Crystal, Space group, Case, Theory, Remark, Density of states within about 0.4 eV of the Fermi level [states/eV per atom], Spin polarisation near the Fermi level [%], Net spin moment of the cell [μB], Largest spin moment on one atom [μB]
cubic TiCo4Au, #216, "Nb_Ti, 1/4 substitution", r2SCAN-L, doubtful, 1.147, -59.67, 20.39, 1.550